Ti4VIr3 [I4/mmm]
functional: HSE06
density of electronic states g(E) within roughly 0.2 eV on either side of the Fermi level: 0.188 states/eV per atom

YCo2Ge2 [I4/mmm]
functional: vdW-DF3-opt1
density of electronic states g(E) within roughly 0.2 eV on either side of the Fermi level: 0.662 states/eV per atom